crystal  symmetry  system  method  result
Ge2CO6  C222, No. 21  -  PBEsol+D3  ΔHf -1.21 eV per atom
SnGeTe2  C2/m, No. 12  -1.5% biaxial strain in the (100) plane  GGA-PBE  strain-induced change in total energy 2.740 meV/atom; mean in-plane stress (negative in compression) -0.996 GPa
InGaS2  R3m, No. 160  -  r2SCAN+D3(BJ)  electron effective mass 0.20 m_0
CuAl4  Ccce  -  GGA-PBE  average DOS within approximately ±0.2 eV of the Fermi level 0.346 states/eV per atom